Simulation summary

At the RPBE on rescaled r²SCAN geometries level, a free-standing 0.61 nm diameter [110] nanowire of titanium trialuminide (I4/mmm) (D022 structure, 10 atoms per repeat, as Al7Ti3, 300 K, current along the wire) (remark: not checked against measurements) shows a G$_{ball}$ of 2.80 G₀, a ballistic conductance per unit cross-sectional area of 0.731 ×10¹⁵ S/m², a Sharvin conductance per unit area relative to the bulk value of 1.53, a conductivity relative to bulk at the same constant relaxation time of 0.946 and a relative contribution of the majority spin channel to the total ballistic conductance of 56 %.

At the PBEsol on rescaled r²SCAN geometries level, a free-standing 0.59 nm diameter [111] nanowire of AlPt (P2$_1$3) (periodic Al$_8$Pt$_8$ cell of 16 atoms, current parallel to the wire, at 300 K) (remark: not checked against measurements; partly reconstructed from the ideal cut) shows a G$_{ball}$ of 1.16 G₀, a ballistic conductance per unit cross-sectional area of 0.328 ×10¹⁵ S/m², a Sharvin conductance per unit area relative to the bulk value of 1.57 and a conductivity relative to bulk at the same constant relaxation time of 0.814.

At the RPBE on rescaled r²SCAN geometries level, a free-standing 0.94 nm diameter [2-1-10] nanowire of ruthenium (P6$_3$/mmc) (14 atoms/cell, 300 K, I ∥ wire axis) (remark: not checked against measurements; functionals differ widely on its moments; its moments gain little, and may vanish with more k-points) shows a G$_{ball}$ of 16.1 G₀, a ballistic conductance per unit cross-sectional area of 1.74 ×10¹⁵ S/m², a Sharvin conductance per unit area relative to the bulk value of 1.21 and a conductivity relative to bulk at the same constant relaxation time of 0.688.

At the PBEsol on rescaled r²SCAN geometries level, a free-standing 1.29 nm diameter [110] nanowire of niobium arsenide (I4$_1$md) (periodic Nb$_{18}$As$_{18}$ cell of 36 atoms, current parallel to the wire, at 300 K) (remark: not checked against measurements; partly reconstructed from the ideal cut; the k-mesh may miscount a channel) shows a G$_{ball}$ of 4.90 G₀, a ballistic conductance per unit cross-sectional area of 0.297 ×10¹⁵ S/m², a Sharvin conductance per unit area relative to the bulk value of 4.82 and a conductivity relative to bulk at the same constant relaxation time of 2.46.

At the RPBE on rescaled PBEsol geometries level, a free-standing 0.46 nm diameter [2-1-10] nanowire of cobalt (P6$_3$/mmc) (4 atoms/cell, 300 K, I ∥ wire axis) (remark: not checked against measurements) shows a G$_{ball}$ of 4.36 G₀, a ballistic conductance per unit cross-sectional area of 1.91 ×10¹⁵ S/m², a Sharvin conductance per unit area relative to the bulk value of 1.79, a conductivity relative to bulk at the same constant relaxation time of 1.75 and a relative contribution of the majority spin channel to the total ballistic conductance of 34 %.

At the PBEsol on rescaled r²SCAN geometries level, a free-standing 1.28 nm diameter [001] nanowire of tungsten disilicide (I4/mmm) (periodic W$_{25}$Si$_{50}$ cell of 75 atoms, current parallel to the wire, at 300 K) (remark: not checked against measurements) shows a conductance in the ballistic limit (Fermi energy shifted by -0.2 eV) of 11.1 G₀, a conductance in the ballistic limit (Fermi energy shifted by -0.1 eV) of 12.0 G₀, a conductance in the ballistic limit (Fermi energy shifted by +0.1 eV) of 8.00 G₀ and a conductance in the ballistic limit (Fermi energy shifted by +0.2 eV) of 7.50 G₀.

According to r2SCAN, a free-standing 0.46 nm diameter [2-1-10] nanowire of vanadium disilicide (P6$_2$22) (periodic V$_2$Si$_4$ cell of 6 atoms, current parallel to the wire, at 300 K) (remark: not checked against measurements; magnetic here, unlike the bulk, perhaps spuriously; its moments gain little, and may vanish with more k-points) has a conductance in the ballistic limit (Fermi energy shifted by -0.2 eV) of 0.0135 G₀, a conductance in the ballistic limit (Fermi energy shifted by -0.1 eV) of 0.0003 G₀, a conductance in the ballistic limit (Fermi energy shifted by +0.1 eV) of 0.0003 G₀ and a conductance in the ballistic limit (Fermi energy shifted by +0.2 eV) of 0.0165 G₀.

According to PBEsol + non-self-consistent spin-orbit coupling on rescaled r²SCAN geometries, a free-standing 0.62 nm diameter [001] nanowire of RhSi (Pnma) (14 atoms per repeat, as Rh7Si7, 300 K, current along the wire) (remark: not checked against measurements) has a G$_{ball}$ of 1.07 G₀, a ballistic conductance per unit cross-sectional area of 0.279 ×10¹⁵ S/m², a Sharvin conductance per unit area relative to the bulk value of 1.18 and a conductivity relative to bulk at the same constant relaxation time of 1.74.

According to r2SCAN, a free-standing 0.97 nm diameter [110] nanowire of iridium (Fm-3m) (14 atoms/cell, 300 K, I ∥ wire axis) (remark: not checked against measurements; magnetic here, unlike the bulk, perhaps spuriously; functionals differ widely on its moments) has a G$_{ball}$ of 16.4 G₀, a ballistic conductance per unit cross-sectional area of 1.73 ×10¹⁵ S/m², a Sharvin conductance per unit area relative to the bulk value of 0.864, a conductivity relative to bulk at the same constant relaxation time of 0.623 and a relative contribution of the majority spin channel to the total ballistic conductance of 49 %.

At the RPBE on rescaled r²SCAN geometries level, a free-standing 0.44 nm diameter [100] nanowire of molybdenum (Im-3m) (3 atoms/cell, 300 K, I ∥ wire axis) (remark: not checked against measurements; partly reconstructed from the ideal cut; very sensitive to the Fermi level) shows a conductance in the ballistic limit (Fermi energy shifted by -0.2 eV) of 1.31 G₀, a conductance in the ballistic limit (Fermi energy shifted by -0.1 eV) of 1.68 G₀, a conductance in the ballistic limit (Fermi energy shifted by +0.1 eV) of 2.07 G₀ and a conductance in the ballistic limit (Fermi energy shifted by +0.2 eV) of 2.02 G₀.

At the PBEsol on rescaled r²SCAN geometries level, a free-standing 0.44 nm diameter [100] nanowire of iridium monosilicide (Pnma) (periodic Ir$_3$Si$_3$ cell of 6 atoms, current parallel to the wire, at 300 K) (remark: not checked against measurements; partly reconstructed from the ideal cut; very sensitive to the Fermi level) shows a conductance in the ballistic limit (Fermi energy shifted by -0.2 eV) of 0.707 G₀, a conductance in the ballistic limit (Fermi energy shifted by -0.1 eV) of 0.959 G₀, a conductance in the ballistic limit (Fermi energy shifted by +0.1 eV) of 0.626 G₀ and a conductance in the ballistic limit (Fermi energy shifted by +0.2 eV) of 0.931 G₀.

According to RPBE on rescaled r²SCAN geometries, a free-standing 0.56 nm diameter [111] nanowire of rhodium (Fm-3m) (12 atoms/cell, 300 K, I ∥ wire axis) (remark: not checked against measurements; a lower magnetic state may have been missed) has a conductance in the ballistic limit (Fermi energy shifted by -0.2 eV) of 4.39 G₀, a conductance in the ballistic limit (Fermi energy shifted by -0.1 eV) of 3.10 G₀, a conductance in the ballistic limit (Fermi energy shifted by +0.1 eV) of 3.10 G₀ and a conductance in the ballistic limit (Fermi energy shifted by +0.2 eV) of 2.91 G₀.

According to RPBE on rescaled r²SCAN geometries, a free-standing 1.65 nm diameter [110] nanowire of molybdenum disilicide (I4/mmm) (periodic Mo$_{24}$Si$_{48}$ cell of 72 atoms, current parallel to the wire, at 300 K) (remark: not checked against measurements; the k-mesh may miscount a channel) has a G$_{ball}$ of 4.38 G₀, a ballistic conductance per unit cross-sectional area of 0.157 ×10¹⁵ S/m², a Sharvin conductance per unit area relative to the bulk value of 1.36 and a conductivity relative to bulk at the same constant relaxation time of 0.371.

At the r2SCAN level, a free-standing 0.42 nm diameter [111] nanowire of NiAl (Pm-3m) (6 atoms per repeat, as Al3Ni3, 300 K, current along the wire) (remark: not checked against measurements) shows a conductance in the ballistic limit (Fermi energy shifted by -0.2 eV) of 2.15 G₀, a conductance in the ballistic limit (Fermi energy shifted by -0.1 eV) of 2.90 G₀, a conductance in the ballistic limit (Fermi energy shifted by +0.1 eV) of 3.42 G₀ and a conductance in the ballistic limit (Fermi energy shifted by +0.2 eV) of 3.97 G₀.

According to r2SCAN, a free-standing 0.44 nm diameter [111] nanowire of rhodium aluminide (Pm-3m) (periodic Al$_3$Rh$_3$ cell of 6 atoms, current parallel to the wire, at 300 K) (remark: not checked against measurements; magnetic here, unlike the bulk, perhaps spuriously; its moments gain little, and may vanish with more k-points) has a conductance in the ballistic limit (Fermi energy shifted by -0.2 eV) of 1.56 G₀, a conductance in the ballistic limit (Fermi energy shifted by -0.1 eV) of 1.53 G₀, a conductance in the ballistic limit (Fermi energy shifted by +0.1 eV) of 1.28 G₀ and a conductance in the ballistic limit (Fermi energy shifted by +0.2 eV) of 1.91 G₀.

According to r2SCAN, a free-standing 0.57 nm diameter [100] nanowire of Au (Fm-3m) (6 atoms per repeat, 300 K, current along the wire) (remark: not checked against measurements; partly reconstructed from the ideal cut) has a G$_{ball}$ of 3.00 G₀, a ballistic conductance per unit cross-sectional area of 0.910 ×10¹⁵ S/m², a Sharvin conductance per unit area relative to the bulk value of 1.05 and a conductivity relative to bulk at the same constant relaxation time of 1.08.